Computed values

formula	symmetry	system	theory	remark	result
the reaction PH3* → PH2* + H* on Si-terminated MnP-type RhSi(011) (axes b < a < c)	-	-	rev-vdW-DF2	the barrier may be too low, as DFT didn't follow the whole path	P-H separation at the saddle point for the dissociating bond 2.08 Å; magnitude of the imaginary vibrational wavenumber at the saddle point, slab kept rigid 355 cm⁻¹; net Bader charge of the adsorbate at the transition state 0.13 e; ZPE correction to Ea,fwd -0.09 eV
F-43m InP with [Mg_In] = 1.2×10²¹ cm⁻³ (6.25% of In sites)	-	periodic array of neutral dopants, at the undoped r2SCAN+rVV10 lattice, site symmetry -43m	DFT (r2SCAN)	not checked against measurements	interatomic distance from Mg averaged over its first nearest neighbors (1NN) 2.518 Å; Mg off-centering distance 0.00 Å; mean bond distance between the atom to be replaced and its first neighbours in the perfect host crystal 2.549 Å
InGaZnO4 quenched into the amorphous state at 3 K ps⁻¹	-	O atom (bonded to 1 In, 1 Ga and 1 Zn; to 1 In, 2 Ga and 1 Zn without the defect; 2.71 Å from the defect) at interstitial H (charge -1; as a hydroxyl; nearest metals Ga at 2.4 Å, Ga at 2.5 Å, Zn at 2.5 Å, Ga at 2.6 Å and In at 2.7 Å)	DFT (r2SCAN)	such values missed their lab check; a learned potential made the glass; metals trap two of the electrons, and in HSE06 such forms are almost never as stable as charge +1; includes a lasting rearrangement of the glass	C_Q (e²qQ/h) of ¹⁷O 4.61 MHz; η (EFG) 0.38
decomposition of surface-bound WOBr to surface-bound WO and bromine adatom on W(110)	-	-	optB88-vdW//rev-vdW-DF2	this method puts whole depositions too far uphill	ΔrE for separately adsorbed species 0.51 eV
isolated Mo adatom at an Bi-alloyed close-packed step edge on Mo(110) (Bi in alternate edge sites)	-	-	transition-state theory on RPBE with r2SCAN+rVV10's prefactor	the same calculation in r2SCAN+rVV10 missed its lab check on barriers; the adatom is metastable, as it's lower once it enters or rearranges the surface; the added element's arrangement is assumed	jump rate per path over the step edge to the lower terrace at 25 °C 5.9e-23 s⁻¹; jump rate per path over the step edge to the lower terrace at 100 °C 7.2e-16 s⁻¹; jump rate per path over the step edge to the lower terrace at 250 °C 8.5e-08 s⁻¹; jump rate per path over the step edge to the lower terrace at 400 °C 0.0025 s⁻¹
MoF6 adsorbed on amorphous Al2O3 with 7.2 F per nm²	-	coverage 0.90 per nm², intact	r2SCAN+rVV10	not checked against measurements; one small patch, and a learned potential made the glass; the surface is metastable, as it has a lower form; at best metastable, as a reacted form is lower in r2SCAN+rVV10	ΔE_ads (negative means binding) -0.77 eV
cubic BAs	F-43m	C on B's site, charge +1, no free-carrier scattering, 1e20 defects/cm³	PBEsol (partly with r2SCAN force constants) + T-matrix and Boltzmann transport	the same calculation in r2SCAN missed its lab check on dopants that give free carriers	lattice thermal conductivity at 300 K with a boundary scattering length of 20 nm 23.6 W m-1 K-1; lattice thermal conductivity at 300 K with a boundary scattering length of 100 nm 96.8 W m-1 K-1; lattice thermal conductivity at 300 K with a boundary scattering length of 1000 nm 384 W m-1 K-1
palladium	Fm-3m, no. 225	O–vacancy complex	PBEsol on rescaled r2SCAN geometries	not checked against measurements; run without spin, though r2SCAN would give the crystal moments	log₁₀(N_vac/N_host) for a trapped O fraction of 0.5 at T = 100 °C -15.3; log₁₀(N_vac/N_host) for a trapped O fraction of 0.5 at T = 400 °C -8.9; log₁₀(N_vac/N_host) for a trapped O fraction of 0.5 at T = 800 °C -5.9
layered hexagonal (held flat) AlN with B on 8.33% of the cation sites	-	stress-free, one quasi-random Al44B4N48 cell	DFT (PBEsol)	not checked against measurements	relative energy with respect to the wurtzite phase 243.8 meV per formula unit
reaction SiC* → C* + Si* on Si-terminated Mo3Si(110)	-	-	optB88-vdW//rev-vdW-DF2	the same calculation in rev-vdW-DF2 missed its lab check	Ea from the adsorbed reactant 0.90 eV
gaseous FeBr(CO)3	-	name: bromotricarbonyliron	PBE0-D3(BJ)//ωB97X-D3(BJ)	not checked against measurements	vertical electron detachment energy of the anion 3.27 eV
wurtzite AlN with Er on 4.17% of the cation sites	-	stress-free, one quasi-random Al46Er2N48 cell, single domain	DFT (LDA)	not checked against measurements	e33 1.72 C/m2; e31 -0.68 C/m2; e15 -0.38 C/m2; e31,f piezoelectric coefficient of a substrate-clamped film -1.27 C/m2